First-principles data

1. (010)-oriented monoclinic CaMg$_{2}$Cu$_{2}$ surface [C2/m], 8.1 Å thick: DFT-r2SCAN mean nearest-neighbour distance 2.606 Å, film thickness measured between the outermost atomic centers 5.970 Å, minimum nearest-neighbour distance 2.396 Å
2. TaAuAg, (110) film, about 8 Å thick, with Cd for the outermost Ag: DFT-r2SCAN density of electronic states g(E) within roughly 0.2 eV on either side of the Fermi level 0.427 states/eV per atom
3. (100)-oriented tetragonal BaSr$_{8}$Ca$_{4}$ surface [I4/m], 7.4 Å thick: HSE03 calculated energy gap 0.00 eV
4. (100)-oriented tetragonal HfNi$_{7}$As$_{2}$ surface [I4/mmm], 3.7 Å thick: DFT-PBEsol work function φ 4.48 eV
5. Sc2VAsO8 [I-4m2]: DSH calculated energy gap 6.18 eV
6. MoAl5 [R-3c], Ni substituting for Al (next to 9 Al and 3 Mo), 1 in 40: OFR2 density of electronic states g(E) within roughly 0.4 eV on either side of the Fermi level 0.244 states/eV per atom
7. (11$\bar{2}$0)-oriented rhombohedral GaAl$_{4}$N$_{2}$As$_{3}$ surface [R3m], 7.3 Å thick: vdW-DF3-opt2 (remark: doubtful: the cells may differ in a second way, such as a distortion that only some of them made, so their differences needn't come from the stated change) E$_{vac}$ − E$_{CBM}$ 3.88 eV
8. (11$\bar{2}$0)-oriented trigonal Mg$_{2}$HgZnS$_{4}$ surface [P3m1], 9.9 Å thick: PBEsol+D3(BJ) (remark: doubtful: it includes the strain energy of another functional's geometry) E$_{surf}$ 0.73 J/m²
9. tetragonal RbAlO$_{2}$ (rubidium aluminate) [I$\bar{4}$2d], (110) face, 15.8 Å thick: r²SCAN+D3(BJ)-ATM calculated energy gap 3.64 eV
10. (10$\bar{1}$1)-oriented hexagonal diamond silicon surface, film thickness: 7.3 Å, termination: H: HSE12s E$_{vac}$ − E$_{VBM}$ 5.19 eV
11. rhombohedral CaMo$_{6}$S$_{8}$ [R$\bar{3}$], substitutional B impurity at the S site (next to 1 Ca and 3 Mo), 1-in-16 replacement: GFN1-xTB (tight binding) density of electronic states g(E) within roughly 0.4 eV on either side of the Fermi level 0.667 states/eV per atom
12. (110)-oriented tetragonal Cr$_{8}$Ru surface [I4/mmm], 18.1 Å thick: HSE12 (remark: doubtful: it includes the strain energy of another functional's geometry) E$_{surf}$ 4.16 J/m²
13. orthorhombic Na$_{2}$AgAsS$_{4}$ [Pmn2$_{1}$]: DFT-r2SCAN (remark: doubtful) absorption index k at 589 nm 0.015
14. hexagonal SrAuAs [P$\bar{6}$m2]: DFT-PBEsol heat of formation -0.93 eV/atom
15. Hf3ZrCN3 [Pm-3m], neutral N vacancy, 32-atom cell, from the pure elements: DFT-PBEsol formation energy 3.83 eV
16. WFe2Ni [I-4m2], (100) surface, 7.2 Å film: HSEsol work function φ 4.47 eV